First-principles data

crystal, symmetry, functional, result, lab value
rocksalt RbBr, Fm-3m, r2SCAN+rVV10, mass density 3.42 g/cm3; energy relative to competing phases -312 meV per atom; E_coh 3.14 eV per atom, "density = 3.351 g/cm³ (NaCl structure, 295 K), cohesive energy = 584 kJ/mol, or 3.03 eV per atom (heats of formation)"
K2NaSe2Br, P6_3/mmc, "HSE06, on r2SCAN+rVV10's cells", HSE06 gap pressure coefficient ∂Eg/∂p 38.0 meV per GPa, -
Mg5I2O12, R-3, "diffusion Monte Carlo on cohesion (with LDA's fixed nodes, against r2SCAN)", diffusion Monte Carlo correction to the cohesive energy -0.12 eV per atom, -
bastnäsite-(Y) (Y(CO3)F), -, PBE0, theoretical band gap 7.47 eV, -
Cs2CrBr4, I4/mmm, r2SCAN+U, mass density 3.44 g/cm3; energy relative to competing phases 24 meV per atom, -
B2 CsCl, -, PBEsol, "fraction of the positive expansion contribution compensated by NTE modes (mode Grüneisen parameter γi < 0) at 300 K, calculated with PBEsol 0.0 %", -
SrCrTeO6, C2, r2SCAN+U, mass density 4.93 g/cm3; energy relative to competing phases 13 meV per atom, -
PbSb2O6-type CaSb2O6, P-31m, "diffusion Monte Carlo on cohesion (with LDA's fixed nodes, against r2SCAN+rVV10)", diffusion Monte Carlo correction to the cohesive energy -0.07 eV per atom, -
K2CrF4, I4/mmm, r2SCAN, formation energy -2.88 eV per atom, -
rhombohedral P, -, optB86b-vdW, formation energy 0.01 eV per atom, "P (red): formation enthalpy = -18 kJ/mol, or -0.187 eV/atom (relative to white P)"
CsLa2Cl5, I4/mcm, r2SCAN, mass density 4.00 g/cm3; energy relative to competing phases 53 meV per atom; E_coh 4.28 eV per atom, -
β-BiFeO3, Pnma, r2SCAN+U, mass density 8.64 g/cm3; energy relative to competing phases 23 meV per atom, BiFeO3 (R3c): density = 8.4 g/cm³
Li5BrF4, I4/m, r2SCAN0, formation energy -2.78 eV per atom, -
TlCu3Te2, C2/m, HSE06, theoretical smallest valence-to-conduction band separation at the same k-point 0.79 eV, -
ScCoSn, Imm2, r2SCAN, highest magnetic moment on any atom 1.56 Bohr magnetons; net magnetization 0.00 T; abs((N_↑ − N_↓)/(N_↑ + N_↓)) at EF 0.0 %; energy gain of the FM state over the most stable alternative spin configuration -17 meV per magnetic atom, -
CsTc2Br9, P-6m2, r2SCAN+rVV10, V/N 35.9 Å³/atom, -